Calculated properties

With r2SCAN meta-GGA, we obtain for Nb6NiAs2 (P-62m) a nickel electric field gradient (Vzz) of -2.80 ×10²¹ V/m², a (Vxx − Vyy)/Vzz at the Ni site of 0.00, a magnitude of CQ(Ni) of 11.0 MHz, a max. NQR freq. (Ni) of 5.49 MHz, an arsenic electric field gradient (Vzz) of 1.54 ×10²¹ V/m² and a (Vxx − Vyy)/Vzz at the As site of 0.00. Calculations on ZrNiPdAl (P-3m1) with r2SCAN meta-GGA yield a zirconium electric field gradient (Vzz) of -6.48 ×10²¹ V/m², a (Vxx − Vyy)/Vzz at the Zr site of 0.00, a magnitude of CQ(Zr) of 27.6 MHz, a max. NQR freq. (Zr) of 8.28 MHz, a nickel electric field gradient (Vzz) of -1.10 ×10²¹ V/m² and a (Vxx − Vyy)/Vzz at the Ni site of 0.00. Calculations on YRuCuSi2 (I-4m2) with r2SCAN meta-GGA yield a copper electric field gradient (Vzz) of 1.84 ×10²¹ V/m², a (Vxx − Vyy)/Vzz at the Cu site of 0.00, a magnitude of CQ(Cu) of 9.79 MHz, a max. NQR freq. (Cu) of 4.89 MHz, a silicon electric field gradient (Vzz) of -2.29 ×10²¹ V/m² and a (Vxx − Vyy)/Vzz at the Si site of 0.04. With r2SCAN+rVV10, we obtain for Rb4Au2AsP (Amm2) an arsenic electric field gradient (Vzz) of -9.83 ×10²¹ V/m², a (Vxx − Vyy)/Vzz at the As site of 0.00, a magnitude of CQ(As) of 73.9 MHz, a max. NQR freq. (As) of 37.0 MHz, a phosphorus electric field gradient (Vzz) of -3.87 ×10²¹ V/m² and a (Vxx − Vyy)/Vzz at the P site of 0.27. With r2SCAN+rVV10, we obtain for Cs2CaCu2Cl6 (C2/m) a cesium electric field gradient (Vzz) of 1.69 ×10²¹ V/m², a (Vxx − Vyy)/Vzz at the Cs site of 0.16, a magnitude of CQ(Cs) of 0.140 MHz, a max. NQR freq. (Cs) of 0.030 MHz, a calcium electric field gradient (Vzz) of 0.49 ×10²¹ V/m² and a (Vxx − Vyy)/Vzz at the Ca site of 0.73. Calculations on AlTi4Se8 (F-43m) with r2SCAN meta-GGA yield an aluminum electric field gradient (Vzz) of -0.01 ×10²¹ V/m², a titanium electric field gradient (Vzz) of 1.91 ×10²¹ V/m², a (Vxx − Vyy)/Vzz at the Ti site of 0.02, a magnitude of CQ(Ti) of 11.4 MHz and a max. NQR freq. (Ti) of 2.45 MHz. Calculations on Ti3O (Cmmm) with r2SCAN meta-GGA yield an oxygen electric field gradient (Vzz) of 0.79 ×10²¹ V/m², a (Vxx − Vyy)/Vzz at the O site of 0.99, a magnitude of CQ(O) of 0.489 MHz and a max. NQR freq. (O) of 0.130 MHz. With r2SCAN meta-GGA, we obtain for Y5Ni2In (I4/mcm) a nickel electric field gradient (Vzz) of -4.00 ×10²¹ V/m², a (Vxx − Vyy)/Vzz at the Ni site of 0.05, a magnitude of CQ(Ni) of 15.7 MHz, a max. NQR freq. (Ni) of 7.83 MHz, an indium electric field gradient (Vzz) of -6.71 ×10²¹ V/m² and a (Vxx − Vyy)/Vzz at the In site of 0.00.